Simulation summary

According to all-electron r2SCAN ΔSCF on r2SCAN+rVV10 geometries, a B atom (bonded to 3 Br) of gaseous boron tribromide (BBr3) (single molecule in vacuum) has a core-level B 1s binding-energy shift (relative to B bonded to 3 Cl in gaseous BCl3) of -0.72 eV.
According to PBEsol ΔSCF on r2SCAN geometries, a complex of a N-site vacancy and B-site Be (V_N–Be_B) in hexagonal boron nitride (at the measured lattice, charge -2, atom: B with 2 N at 1.51 to 1.58 Å, 1 B at 1.92 Å and 1 Be at 2.10 Å, 1.2 Å from the defect) (remark: such values missed their lab check, which had only other elements) has a core-level B 1s binding-energy shift (relative to the perfect crystal) of -3.11 eV.
At the HSE06 ΔSCF on r2SCAN geometries level, a complex of Mg-site B and Mg-site B (B_Mg–B_Mg) in magnesium oxide (MgO) (charge +2, atom: B with 3 O at 1.38 to 1.41 Å and 3 Mg at 2.40 to 2.43 Å, part of the defect) (remark: such values missed their lab check, which had only other elements) shows a core-level B 1s binding-energy shift (relative to B on Mg's site at charge +1) of -0.01 eV.
According to PBEsol ΔSCF on r2SCAN geometries, a complex of C-site P and C-site B (P_C–B_C) in 4H-silicon carbide [P63mc, No. 186] (4H polytype, charge 0, on the C site with 4 Si at 1.89 Å and the C site with 4 Si at 1.88 to 1.90 Å, atom: B with 4 Si at 1.89 to 1.91 Å, part of the defect) (remark: such values missed their lab check, which had only other elements) has a core-level B 1s binding-energy shift (relative to B on Si's site at charge -1) of -3.18 eV.
At the PBEsol ΔSCF on r2SCAN+rVV10 geometries level, a B atom (in BCl2; bonded to 2 Cl, and to F of the surface) of reacted BCl3 (split into BCl2F (with F from the slab, with no bond to the surface) and Cl (on Al)) on AlN(10-10), with one F on each top Al and one H on each top N (coverage 1.08 × 10¹⁴ cm⁻²) (remark: not checked against measurements; other products may be lower) shows a core-level B 1s binding-energy shift (relative to B bonded to 3 Cl in gaseous BCl3) of 0.15 eV.
At the HSE06 ΔSCF on r2SCAN+rVV10 geometries level, a B atom (in B2H6; bonded to 4 H) of reacted B2H6 (rearranged) on hydroxylated hexagonal La2O3(0001) surface at a coverage of 10.0 OH nm⁻² (coverage 0.83 × 10¹⁴ cm⁻²) (remark: not checked against measurements; one of several forms of this termination; the surface is metastable, as it has a lower form; other products may be lower; a little less sure, as it converged slowly) shows a core-level B 1s binding-energy shift (relative to B bonded to 4 H and B in gaseous B2H6) of -4.70 eV.
According to r2SCAN ΔSCF on r2SCAN+rVV10 geometries, a B atom (in BCl2; bonded to 2 Cl, and to O of the surface) of reacted BCl3 (split into BCl2 (on O and Zn) and Cl (on Zn)) on bare wurtzite ZnO(10-10) (coverage 0.75 per nm²) (remark: not checked against measurements; other products may be lower; less sure, as electrons probably drifted into a level that the hole pulls down) has a core-level B 1s binding-energy shift (relative to B bonded to 3 Cl in gaseous BCl3) of -1.48 eV and a final-state (screening) part of the B 1s shift (relative to B bonded to 3 Cl in gaseous BCl3) of -1.39 eV.
According to HSE06 ΔSCF on r2SCAN geometries, a complex of the H interstitial and Be-site B (H_i–B_Be) in wurtzite beryllium oxide [P63mc, No. 186] (charge -2, atom: B with 1 H at 1.13 Å, 2 O at 1.58 to 1.59 Å and 2 Be at 1.85 to 1.92 Å, part of the defect) (remark: such values missed their lab check, which had only other elements) has a core-level B 1s binding-energy shift (relative to B on Be's site at charge +1) of -7.58 eV.